Computed values

When Na2Cu2USe4 (space group C2/m) is calculated with r2SCAN shifted to the HSE06 gap, the refractive index at 589 nm (perpendicular to the ab plane) is 2.57, the refractive index at 589 nm (along a) is 3.05 and the refractive index at 589 nm (along b) is 3.39.
When tetragonal Ba3Tm2O5Cl2 (space group I4/mmm) is calculated with r2SCAN shifted to the HSE06 gap, the refractive index at 589 nm (across c) is 1.90 and the refractive index at 589 nm (along c) is 1.91.
When monoclinic C11H14O2S (space group P21) is calculated with r2SCAN+rVV10 shifted to the HSE06 gap, the refractive index at 589 nm (at 42° from a) is 1.65, the refractive index at 589 nm (along b) is 1.78 and the refractive index at 589 nm (at 41° from c) is 1.83.
When monoclinic MnGa2I8 (space group C2/m) is calculated with r2SCAN+U+rVV10 shifted to the HSE06 gap, the refractive index at 589 nm (along b) is 2.15, the refractive index at 589 nm (at 18° from a) is 2.24 and the refractive index at 589 nm (at 16° from c) is 2.28.
We ran r2SCAN shifted to the HSE06 gap on CaCuSeF (space group P4/nmm) and found that its refractive index at 589 nm (across c) is 2.57 and its refractive index at 589 nm (along c) is 2.41.
When triclinic C10H12CdN4O4 (space group P-1) is calculated with r2SCAN+rVV10 shifted to the HSE06 gap, the refractive index at 589 nm (at 47° from b) is 1.52, the refractive index at 589 nm (at 34° from a) is 1.76 and the refractive index at 589 nm (at 32° from c) is 1.80.
Experimentally, Bi4Ti3O12 (phase not stated) has a refractive index of 2.59 (single crystal). When monoclinic Bi4Ti3O12 (space group Cc) is calculated with r2SCAN shifted to the HSE06 gap+SOC, the refractive index at 589 nm (at 40° from c) is 2.50, the refractive index at 589 nm (at 40° from a) is 2.51 and the refractive index at 589 nm (along b) is 2.57.
We ran r2SCAN shifted to the HSE06 gap on trigonal CaBe2P2 (space group P-3m1) and found that its refractive index at 589 nm (across c) is 3.14 and its refractive index at 589 nm (along c) is 3.35.
When orthorhombic Na3TlO2 (space group Pnma) is calculated with r2SCAN shifted to the HSE06 gap, the refractive index at 589 nm (along a) is 2.30, the refractive index at 589 nm (along b) is 2.32 and the refractive index at 589 nm (along c) is 2.28.
When orthorhombic Ba5Nb2O10 (space group Cmc21) is calculated with r2SCAN shifted to the HSE06 gap, the refractive index at 589 nm (along a) is 2.03, the refractive index at 589 nm (along b) is 2.06 and the refractive index at 589 nm (along c) is 2.06.
When monoclinic SbO2F (space group C2/c) is calculated with r2SCAN shifted to the HSE06 gap, the refractive index at 589 nm (nearly perpendicular to the bc plane) is 1.76, the refractive index at 589 nm (along b) is 1.93 and the refractive index at 589 nm (at 8° from c) is 2.02.
When triclinic C6H20N2O9Pt (space group P-1) is calculated with r2SCAN+rVV10 shifted to the HSE06 gap, the refractive index at 589 nm (at 43° from b) is 1.65, the refractive index at 589 nm (at 47° from b) is 1.67 and the refractive index at 589 nm (at 15° from c) is 1.72.